[DFT (r2SCAN)] Tm2ReB6 (space group Pbam): volume per atom = 10 Å³/atom
[DFT (r2SCAN)] Ga3PtSc3Ge2 (space group P-62m): D(EF) with spin-orbit interaction = 0.51 per eV per atom
[DFT (r2SCAN)] La4Ir3 (space group R-3m), 193Ir Mössbauer spectrum: site-averaged isomer shift δIS (rel. to Ir metal) = 2.50 mm/s
[DFT (r2SCAN)] SnCaGe (space group Cmcm): volume per atom = 26 Å³/atom
[DFT (r2SCAN)] SnCu2Pd8 (space group C2/m): average Pd Bader charge = -0.18 e, average Cu Bader charge = 0.26 e, average Sn Bader charge = 0.93 e
[DFT (r2SCAN)] YbNiAl (space group P-62m): volume per atom = 18 Å³/atom
[DFT (r2SCAN)] antiperovskite Ti3InC (space group Pm-3m): enthalpy of formation = -0.6 eV per atom
[DFT (r2SCAN)] Zn4HfMg (space group P6/mmm): reflectance at 450 nm = 47 %, reflectance at 550 nm = 54 %, reflectance at 633 nm = 52 %, reflectance at 650 nm = 50 %
[DFT (r2SCAN)] WBe3N4 (space group Pmn2_1): average Be Bader charge = 1.73 e, average W Bader charge = 2.56 e, average N Bader charge = -1.94 e
[DFT (r2SCAN)] ordered Sr0.5Ca1.5CuO3 (space group Cm): elastic tensor component C11 = 244 GPa, elastic tensor component C12 = 108 GPa, elastic tensor component C13 = 61.9 GPa, elastic tensor component C22 = 259 GPa, elastic tensor component C23 = 48.5 GPa, elastic tensor component C33 = 179 GPa
[DFT (r2SCAN)] Rh2HfCa (space group P4/mmm): enthalpy of formation = -0.8 eV per atom
[r2SCAN+rVV10] CaAs4 (space group P4_12_12): bulk modulus divided by modulus of rigidity = 2.52, vl = 3.97 km s⁻¹, transverse wave speed cT = 2.02 km s⁻¹, Debye-averaged speed of sound = 2.27 km s⁻¹, θ_Debye = 226 K, lower limit of lattice thermal conductivity = 0.50 W/m-K
[r2SCAN+rVV10] C12H14CuN4O4 (space group Fdd2): bulk modulus B0 = 14 GPa
[DFT (r2SCAN)] GaPdScY (space group Amm2): ρ × λ (worst axis) = 40.1 ×10⁻¹⁶ Ω m²
[r2SCAN+rVV10] Cu2Ba3Cs2Sb2S10 (space group C2/m): conduction-band effective mass = 1.70 m0
[r2SCAN+U] CeAgNa2Br6 (space group C2): Ag–Br nearest-neighbor distance = 2.84 Å, Ce–Br nearest-neighbor distance = 2.92 Å, Na–Br nearest-neighbor distance = 2.93 Å